DFT results

According to r2SCAN meta-GGA, the (110) face of V2CuGa4 (P4/mbm) has a WF of 3.95 eV. At the r2SCAN meta-GGA level, the (10-10) face of Ta2PtC (P6_3/mmc) shows a WF of 4.24 eV. According to r2SCAN meta-GGA, the (111) face of NaAu2 (Fd-3m) has a WF of 3.48 eV. According to r2SCAN+rVV10, the (311) surface of HoErOsB6 (Pbam) has a WF of 4.06 eV. According to r2SCAN meta-GGA, the (131) surface of Ti4N5 (P-1) has a WF of 3.80 eV. At the r2SCAN meta-GGA level, the (103) face of TiTaFe4Al2 (P4/mmm) shows a WF of 3.81 eV. At the r2SCAN meta-GGA level, the (131) face of La3GaN (Cmcm) shows a WF of 2.62 eV. At the DFT (PBEsol) level, the (010) surface of VPtB3 (Cmcm) shows a WF of 5.38 eV. At the r2SCAN+rVV10 level, the (0001) face of CsHf2Zr2N5 (P-3m1) shows a WF of 2.35 eV. According to r2SCAN+rVV10, the (111) face of Y2Sc2O (P4/mmm) has a WF of 3.69 eV. According to r2SCAN+rVV10, the (001) face of Gd2Os (I4/mmm) has a WF of 3.43 eV. According to r2SCAN meta-GGA, the (001) surface of ZrSn2 (Cmcm) has a WF of 4.08 eV.